Simulation summary

1. AlSi₂As in R3m, no. 160: r²SCAN r2SCAN electronic dielectric constant 10.42